When Cu2AgSb in P3m1 (-0.75% axial strain in the [11-20] direction) is calculated with PBE, the density of states within about 0.4 eV of the Fermi energy is 0.371 states/eV per atom, the total energy per atom referenced to zero strain is 0.115 meV/atom and the uniaxial stress σ (positive in tension) is -0.276 GPa.
We ran PBEsol on WCoNiPdSi8 in R3m and found that its density of states within about 0.4 eV of the Fermi energy is 0.304 states/eV per atom.
We ran PBEsol on Sn5Au6Ag in P3m1 and found that its density of states within about 0.4 eV of the Fermi energy is 0.395 states/eV per atom.
When Mo3NbN4 in P-6m2 (P-6m2 atomic arrangement with 6% mixed pairs) is calculated with PBE, the density of states within about 0.4 eV of the Fermi energy is 0.447 states/eV per atom and the ΔE relative to the P-6m2 ordered structure (12% unlike pairs) is -0.131 meV/atom.